Compound, Space group, Method, Remark, Result
Lu6Ni2In intermetallic, Immm, r²SCAN, -, ΔE_f -0.38 eV/atom
LiMgGaF6 (lithium magnesium gallium fluoride), P42nm, r²SCAN, -, B_0 86 GPa
Ta3Pd2Si3 (tantalum palladium silicide), Cmcm, PBE, -, ΔE_f -0.56 eV/atom
TcO(SO4)·H2O, Cc, r²SCAN, -, ΔE_f -1.30 eV/atom
Tl2CrNbCl6 (thallium chromium niobium chloride), C2/m, r²SCAN, -, theoretical energy band gap 0.59 eV
LiBaMnO3 (lithium barium manganese oxide), Cmcm, r2SCAN+U, -, ΔE_f -2.42 eV/atom
lead nickel tungstate (Pb2NiWO6), Fm-3m, r2SCAN+U, -, calculated density 9.94 g/cm^3; signed distance to the hull of all other phases (positive above) 38 meV atom⁻¹
ScBeP (scandium beryllium phosphide), P63/mmc, r²SCAN, -, G 102 GPa; tensile modulus 239 GPa
Mg2CoPd5B2, P4/mbm, r²SCAN, -, cell volume per atom 13.3 Å³ per atom
Na3Mn3BiP2 (sodium manganese bismuth phosphide), C2/m, r²SCAN, -, max. atomic moment 3.91 Bohr magnetons; magnetization 0.00 T; magnetic energy difference ΔE = E_other − E_FM (lowest-energy other order) -449 meV per magnetic atom
NaAcS2 (sodium actinium sulfide), I41/amd, r2SCAN+rVV10, -, theoretical energy band gap 2.99 eV
Ca6Rh intermetallic, R-3, r2SCAN+rVV10, -, ΔE_f -0.15 eV/atom
KMnCrF6 (potassium manganese chromium fluoride), F-43m, PBE, -, net spin moment 0.89 Bohr magnetons per atom
BaCo2O4, Ima2, PBE+U, -, ΔE_f -1.74 eV/atom
AlV2O5, Fdd2, a study of an altermagnet's splitting in HSE06 (with r2SCAN+U's k-mesh correction), from a coarse k-mesh, average altermagnetic splitting ⟨ΔE⟩ from HSE06 0.293 eV
SrHfAs2 (strontium hafnium arsenide), R-3m, r²SCAN, -, net spin moment 0.00 Bohr magnetons per atom
full-Heusler ScPd2Pb, -, r²SCAN, -, B_0 122 GPa
RePSe, P21/c, HSE06, -, theoretical energy band gap 0.00 eV
NaAg3S2 (sodium silver sulfide), C2/m, r2SCAN+rVV10, -, G 11 GPa; tensile modulus 30 GPa
TlFeO2 (thallium iron oxide), R32, "r2SCAN linear response, mean field", -, molecular-field Néel point from a linear-response calculation 1519 K
aluminum antimonate (AlSbO4), P2/c, r²SCAN, -, calculated density 5.89 g/cm^3; E_coh 5.22 eV/atom
Pr3Si2O8Cl, C2/c, r²SCAN, -, ΔE_f -3.45 eV/atom
CsTc2P2 (cesium technetium phosphide), I4/mmm, PBE, -, ΔE_f -0.41 eV/atom
TlBiCl4 (thallium bismuth chloride), C2/c, PBE, -, calculated density 4.44 g/cm^3; signed distance to the hull of all other phases (positive above) -5 meV atom⁻¹; E_coh 2.77 eV/atom